Benchmark for MgScO(BO3) (Pnma)

Density. Calculations give 3.35 g/cm³ with r²SCAN and 3.39 g/cm³ with r2SCAN+rVV10. Measurements give 3.325 g/cm³ (warwickite, X-ray diffraction).